- AuBiIn (F4̄3m): r2SCAN (remark: doubtful: it includes the strain energy of another functional's geometry) formation energy -0.1 eV per atom
- M'-type lutetium orthotantalate: WC formation energy -3.5 eV per atom